DFT results

scalar-relativistic MP2 predicts that an isolated pair of neutral La and Au atoms (lowest electronic state found, relative to the separate atoms) (remark: not checked against measurements) has a V(r = 0.45 Å) of 6499.3 eV, a V(r = 0.5 Å) of 4703.9 eV, a V(r = 0.6 Å) of 2605.4 eV, a V(r = 0.7 Å) of 1496.3 eV, a V(r = 0.8 Å) of 904.3 eV and a V(r = 0.9 Å) of 558.3 eV.

scalar-relativistic LDA gives a neutral He atom interacting with a neutral Ti atom in vacuum (lowest potential curve found, separated-atom asymptote set to zero) (remark: not checked against measurements) a V(r = 2 Å) of -0.055 eV, a V(r = 2.2 Å) of -0.046 eV and a V(r = 2.4 Å) of -0.030 eV.

scalar-relativistic CCSD(T) predicts that a neutral Ru atom interacting with a neutral Pd atom in vacuum (lowest potential curve found, separated-atom asymptote set to zero) (remark: not checked against measurements; less sure, as one determinant describes the pair poorly) has a V(r = 1.5 Å) of 17.05 eV, a V(r = 1.8 Å) of 2.352 eV, a V(r = 2 Å) of -0.886 eV and a V(r = 2.2 Å) of -1.833 eV.

scalar-relativistic PBE0 gives a neutral Be atom interacting with a neutral Xe atom in vacuum (lowest potential curve found, separated-atom asymptote set to zero) (remark: not checked against measurements) a V(r = 2.6 Å) of 0.588 eV, a V(r = 2.8 Å) of 0.353 eV, a V(r = 3 Å) of 0.204 eV, a V(r = 3.25 Å) of 0.096 eV, a V(r = 3.5 Å) of 0.039 eV and a V(r = 3.75 Å) of 0.011 eV.

scalar-relativistic r²SCAN predicts that a neutral Ba atom interacting with a neutral Re atom in vacuum (lowest potential curve found, separated-atom asymptote set to zero) (remark: not checked against measurements) has a V(r = 0.9 Å) of 508.6 eV, a V(r = 1 Å) of 320.2 eV and a V(r = 1.1 Å) of 203.3 eV.

scalar-relativistic MP2 gives a neutral Sc atom interacting with a neutral Se atom in vacuum (lowest potential curve found, separated-atom asymptote set to zero) (remark: not checked against measurements) a V(r = 1.3 Å) of 32.34 eV, a V(r = 1.4 Å) of 20.91 eV, a V(r = 1.5 Å) of 12.57 eV, a V(r = 1.6 Å) of 6.499 eV, a V(r = 1.8 Å) of -0.501 eV and a V(r = 2 Å) of -3.445 eV.

scalar-relativistic r²SCAN predicts that a neutral Ru atom interacting with a neutral In atom in vacuum (lowest potential curve found, separated-atom asymptote set to zero) (remark: not checked against measurements) has a V(r = 0.35 Å) of 8463.4 eV, a V(r = 0.4 Å) of 5807.3 eV, a V(r = 0.45 Å) of 4163.6 eV, a V(r = 0.5 Å) of 3086.6 eV, a V(r = 0.6 Å) of 1765.8 eV and a V(r = 0.7 Å) of 1014.0 eV.

scalar-relativistic r²SCAN gives a neutral Zr atom interacting with a neutral Pd atom in vacuum (lowest potential curve found, separated-atom asymptote set to zero) (remark: not checked against measurements; r2SCAN's free Zr atom has a configuration that isn't the lowest in CCSD(T)) a V(r = 1 Å) of 189.5 eV, a V(r = 1.1 Å) of 115.6 eV, a V(r = 1.2 Å) of 71.10 eV, a V(r = 1.3 Å) of 43.23 eV, a V(r = 1.4 Å) of 25.49 eV and a V(r = 1.5 Å) of 14.27 eV.

scalar-relativistic ωB97M-V predicts that a neutral He atom interacting with a neutral Tc atom in vacuum (lowest potential curve found, separated-atom asymptote set to zero) (remark: not checked against measurements) has a V(r = 0.07 Å) of 10160.5 eV, a V(r = 0.1 Å) of 5924.7 eV, a V(r = 0.125 Å) of 4096.1 eV, a V(r = 0.15 Å) of 2967.0 eV, a V(r = 0.2 Å) of 1732.7 eV and a V(r = 0.25 Å) of 1125.3 eV.

scalar-relativistic PBE0 predicts that an isolated pair of neutral B and O atoms (lowest electronic state found, relative to the separate atoms) (remark: not checked against measurements) has a V(r = 0.25 Å) of 628.4 eV, a V(r = 0.3 Å) of 421.8 eV, a V(r = 0.35 Å) of 298.6 eV, a V(r = 0.4 Å) of 221.1 eV, a V(r = 0.45 Å) of 168.3 eV and a V(r = 0.5 Å) of 126.7 eV.

scalar-relativistic CCSD(T) predicts that a neutral Na atom interacting with a neutral Cr atom in vacuum (lowest potential curve found, separated-atom asymptote set to zero) (remark: not checked against measurements) has a V(r = 1 Å) of 57.17 eV, a V(r = 1.1 Å) of 37.30 eV, a V(r = 1.2 Å) of 24.41 eV, a V(r = 1.3 Å) of 15.90 eV, a V(r = 1.4 Å) of 10.49 eV and a V(r = 1.5 Å) of 7.018 eV.

scalar-relativistic ωB97M-V gives a neutral Li atom interacting with a neutral Be atom in vacuum (lowest potential curve found, separated-atom asymptote set to zero) (remark: not checked against measurements) a V(r = 0.25 Å) of 261.5 eV, a V(r = 0.3 Å) of 185.7 eV, a V(r = 0.35 Å) of 134.8 eV, a V(r = 0.4 Å) of 99.24 eV, a V(r = 0.45 Å) of 74.17 eV and a V(r = 0.5 Å) of 56.29 eV.